1. formation of CH3* and OH* from CH3OH* on rhodium (111) precovered with CO at an areal density of 6.0 × 10¹⁴ cm⁻², slab area 1.01 × 10⁻¹⁴ cm² per cell: rev-vdW-DF2 (remark: not checked against measurements) energy change of the surface reaction, each species adsorbed on its own 0.21 eV